When TiNbMoSb2Te5 (space group Cm) (temperature: 600, bands: hse06, doping: 21) is calculated with Boltzmann transport at a constant relaxation time (r²SCAN's bands fitted to HSE06's, with spin-orbit coupling), the S (p-type, 10²¹ cm⁻³, 600 K, constant τ) is 95 μV/K, the conductivity effective mass m*c at 600 K for a hole concentration of 10²¹ cm⁻³ is 1.44 m0, the hole complexity factor at 600 K and p = 10²¹ cm⁻³ is 1.3, the p-type power factor maximised over carrier concentration at 600 K for a 10 fs scattering time is 20.2 μW/(cm K²), the p-type PF_max (best axis, 600 K, τ = 10 fs) is 23.3 μW/(cm K²) and the p-type PF_best/PF_worst at 600 K and the optimal doping for the best axis is 1.5.
We ran Boltzmann transport at a constant relaxation time (r²SCAN's bands fitted to HSE06's, with spin-orbit coupling) on As2S3 (space group P63cm) (temperature: 600, bands: hse06, doping: 21) and found that its S (p-type, 10²¹ cm⁻³, 600 K, constant τ) is 66 μV/K, its conductivity effective mass m*c at 600 K for a hole concentration of 10²¹ cm⁻³ is 1.26 m0, its hole complexity factor at 600 K and p = 10²¹ cm⁻³ is 0.8, its p-type power factor maximised over carrier concentration at 600 K for a 10 fs scattering time is 13.8 μW/(cm K²), its p-type PF_max (best axis, 600 K, τ = 10 fs) is 20.0 μW/(cm K²) and its p-type PF_best/PF_worst at 600 K and the optimal doping for the best axis is 1.9.
We ran Boltzmann transport at a constant relaxation time (r²SCAN's bands fitted to HSE06's, with spin-orbit coupling) on PdP2 (space group Pa-3) (temperature: 600, bands: hse06, doping: 21) and found that its S (p-type, 10²¹ cm⁻³, 600 K, constant τ) is 70 μV/K, its conductivity effective mass m*c at 600 K for a hole concentration of 10²¹ cm⁻³ is 0.25 m0, its hole complexity factor at 600 K and p = 10²¹ cm⁻³ is 10.6, its p-type power factor maximised over carrier concentration at 600 K for a 10 fs scattering time is 69.9 μW/(cm K²), its p-type PF_max (best axis, 600 K, τ = 10 fs) is 69.9 μW/(cm K²) and its p-type PF_best/PF_worst at 600 K and the optimal doping for the best axis is 1.0.
We ran Boltzmann transport at a constant relaxation time (r²SCAN's bands fitted to HSE06's, with spin-orbit coupling) on KSn2SbSe6 (space group P-31m) (temperature: 600, bands: hse06, doping: 21) and found that its S (p-type, 10²¹ cm⁻³, 600 K, constant τ) is 96 μV/K, its conductivity effective mass m*c at 600 K for a hole concentration of 10²¹ cm⁻³ is 1.14 m0, its hole complexity factor at 600 K and p = 10²¹ cm⁻³ is 1.8, its p-type power factor maximised over carrier concentration at 600 K for a 10 fs scattering time is 33.1 μW/(cm K²), its p-type PF_max (best axis, 600 K, τ = 10 fs) is 49.3 μW/(cm K²) and its p-type PF_best/PF_worst at 600 K and the optimal doping for the best axis is 34.3.
When ZnO2 (space group Pa-3) (temperature: 600, bands: hse06, doping: 21) is calculated with Boltzmann transport at a constant relaxation time (r²SCAN's bands fitted to HSE06's, with spin-orbit coupling), the S (p-type, 10²¹ cm⁻³, 600 K, constant τ) is 151 μV/K, the conductivity effective mass m*c at 600 K for a hole concentration of 10²¹ cm⁻³ is 1.28 m0, the hole complexity factor at 600 K and p = 10²¹ cm⁻³ is 3.7, the p-type power factor maximised over carrier concentration at 600 K for a 10 fs scattering time is 50.0 μW/(cm K²), the p-type PF_max (best axis, 600 K, τ = 10 fs) is 50.0 μW/(cm K²) and the p-type PF_best/PF_worst at 600 K and the optimal doping for the best axis is 1.0.
We ran Boltzmann transport at a constant relaxation time (r²SCAN's bands fitted to HSE06's, with spin-orbit coupling) on Co2Ge3Te3 (space group R-3) (temperature: 600, bands: hse06, doping: 21) and found that its S (p-type, 10²¹ cm⁻³, 600 K, constant τ) is 94 μV/K, its conductivity effective mass m*c at 600 K for a hole concentration of 10²¹ cm⁻³ is 0.63 m0, its hole complexity factor at 600 K and p = 10²¹ cm⁻³ is 4.3, its p-type power factor maximised over carrier concentration at 600 K for a 10 fs scattering time is 42.0 μW/(cm K²), its p-type PF_max (best axis, 600 K, τ = 10 fs) is 49.9 μW/(cm K²) and its p-type PF_best/PF_worst at 600 K and the optimal doping for the best axis is 1.9.
When KSbS2 (space group C2/c) (temperature: 600, bands: hse06, doping: 21) is calculated with Boltzmann transport at a constant relaxation time (r²SCAN's bands fitted to HSE06's, with spin-orbit coupling), the S (p-type, 10²¹ cm⁻³, 600 K, constant τ) is 84 μV/K, the conductivity effective mass m*c at 600 K for a hole concentration of 10²¹ cm⁻³ is 1.54 m0, the hole complexity factor at 600 K and p = 10²¹ cm⁻³ is 0.9, the p-type power factor maximised over carrier concentration at 600 K for a 10 fs scattering time is 12.4 μW/(cm K²), the p-type PF_max (best axis, 600 K, τ = 10 fs) is 28.8 μW/(cm K²) and the p-type PF_best/PF_worst at 600 K and the optimal doping for the best axis is 7.0.
We ran a constant relaxation time in r²SCAN with spin-orbit coupling on Cu2CdSiS4 (space group I-42m) (temperature: 600, doping: 21) and found that its S (p-type, 10²¹ cm⁻³, 600 K, constant τ) is 202 μV/K.
We ran Boltzmann transport at a constant relaxation time (r²SCAN's bands fitted to HSE06's, with spin-orbit coupling) on dimorphite (As4S3) (space group Pnma) (temperature: 600, bands: hse06, doping: 21) and found that its S (p-type, 10²¹ cm⁻³, 600 K, constant τ) is 207 μV/K, its conductivity effective mass m*c at 600 K for a hole concentration of 10²¹ cm⁻³ is 5.06 m0, its hole complexity factor at 600 K and p = 10²¹ cm⁻³ is 1.0, its p-type power factor maximised over carrier concentration at 600 K for a 10 fs scattering time is 24.0 μW/(cm K²), its p-type PF_max (best axis, 600 K, τ = 10 fs) is 43.8 μW/(cm K²) and its p-type PF_best/PF_worst at 600 K and the optimal doping for the best axis is 11.8.
When HfO2 (space group R-3) (temperature: 600, bands: hse06, doping: 21) is calculated with Boltzmann transport at a constant relaxation time (r²SCAN's bands fitted to HSE06's, with spin-orbit coupling), the S (p-type, 10²¹ cm⁻³, 600 K, constant τ) is 223 μV/K, the conductivity effective mass m*c at 600 K for a hole concentration of 10²¹ cm⁻³ is 4.06 m0, the hole complexity factor at 600 K and p = 10²¹ cm⁻³ is 1.7, the p-type power factor maximised over carrier concentration at 600 K for a 10 fs scattering time is 34.4 μW/(cm K²), the p-type PF_max (best axis, 600 K, τ = 10 fs) is 46.0 μW/(cm K²) and the p-type PF_best/PF_worst at 600 K and the optimal doping for the best axis is 1.6.
When Cu4Ge3O8 (space group R-3m) (temperature: 600, doping: 21) is calculated with a constant relaxation time in r²SCAN with spin-orbit coupling, the S (p-type, 10²¹ cm⁻³, 600 K, constant τ) is 213 μV/K.
We ran Boltzmann transport at a constant relaxation time (r²SCAN's bands fitted to HSE06's, with spin-orbit coupling) on O3-NaRhO2 (temperature: 600, bands: hse06, doping: 21) and found that its S (p-type, 10²¹ cm⁻³, 600 K, constant τ) is 255 μV/K, its conductivity effective mass m*c at 600 K for a hole concentration of 10²¹ cm⁻³ is 5.10 m0, its hole complexity factor at 600 K and p = 10²¹ cm⁻³ is 1.8, its p-type power factor maximised over carrier concentration at 600 K for a 10 fs scattering time is 36.0 μW/(cm K²), its p-type PF_max (best axis, 600 K, τ = 10 fs) is 49.4 μW/(cm K²) and its p-type PF_best/PF_worst at 600 K and the optimal doping for the best axis is 5.1.
We ran Boltzmann transport at a constant relaxation time (r²SCAN's bands fitted to HSE06's, with spin-orbit coupling) on L21 Fe2TiGe (temperature: 600, bands: hse06, doping: 21) and found that its S (p-type, 10²¹ cm⁻³, 600 K, constant τ) is 76 μV/K, its conductivity effective mass m*c at 600 K for a hole concentration of 10²¹ cm⁻³ is 0.68 m0, its hole complexity factor at 600 K and p = 10²¹ cm⁻³ is 2.7, its p-type power factor maximised over carrier concentration at 600 K for a 10 fs scattering time is 25.6 μW/(cm K²), its p-type PF_max (best axis, 600 K, τ = 10 fs) is 25.6 μW/(cm K²) and its p-type PF_best/PF_worst at 600 K and the optimal doping for the best axis is 1.0.
We ran Boltzmann transport at a constant relaxation time (r²SCAN's bands fitted to HSE06's, with spin-orbit coupling) on pyrite-type MgTe2 (space group Pa-3) (temperature: 600, bands: hse06, doping: 21) and found that its S (p-type, 10²¹ cm⁻³, 600 K, constant τ) is 93 μV/K, its conductivity effective mass m*c at 600 K for a hole concentration of 10²¹ cm⁻³ is 0.76 m0, its hole complexity factor at 600 K and p = 10²¹ cm⁻³ is 3.2, its p-type power factor maximised over carrier concentration at 600 K for a 10 fs scattering time is 42.1 μW/(cm K²), its p-type PF_max (best axis, 600 K, τ = 10 fs) is 42.1 μW/(cm K²) and its p-type PF_best/PF_worst at 600 K and the optimal doping for the best axis is 1.0.